First-principles data

The band of the Si-N stretch of NH2 bonded to Si (mixed with the motion of the slab's own bonds; 7 modes per cell) at the reacting site before the step N-H* + HfCl4 → N-HfCl3* + HCl on (101)-oriented alpha-cristobalite SiO₂ with 4.9 surface NH₂ sites per nm² (1.6 nm² cell) was studied in DFT (PBEsol) (remark: such values missed their lab check in r2SCAN+rVV10; one of several forms of this termination), where its intensity-weighted centroid of the harmonic frequencies equals 878 cm⁻¹. H in an interstitial position complexed with Sr at the Hf position in HZO (Pc) (an ordered alloy, in its lowest form at each charge) was studied in DD-r²SCAN (remark: not checked against measurements), where its relaxation volume for q = -3, E_F at the VBM equals 17.3 Å³, its relaxation volume of the defect with charge -3, electron chemical potential at the CBM equals 10.9 Å³, its rate of change of the formation energy with equibiaxial tensile strain in (001), charge -3, Fermi level at the top of the valence band equals -214 meV/% and its ∂E_form/∂ε for [100] uniaxial loading with free lateral relaxation, tensile strain positive, charge -3, Fermi energy at the VBM equals -10 meV/%. an O vacancy near the interface of orthorhombic Hf0.5Zr0.5O2(100) on amorphous Al2O3 (1.3 Å into the amorphous Al2O3 from interface 1, at a site bonded to 3 Al) was studied in hybrid DFT (HSE06) (remark: one site in one model; includes a wider rearrangement of the stack; not converged with the cell's size; a lower structure may be missing; this method missed its lab check), where its defect effective U parameter centered on charge state +1 equals -1.08 eV. the gas-phase oxidative addition Ir(acac)(cod) + SiH2Cl2 → IrH(SiHCl2)(acac)(cod) (acac: acetylacetonate, cod: 1,5-cyclooctadiene) was studied in r²SCAN-D4//ωB97X-D3(BJ) (remark: the same calculation in ωB97M-V missed its lab check on transition metals' reaction enthalpies), where its 298 K reaction enthalpy equals -79.0 kJ/mol.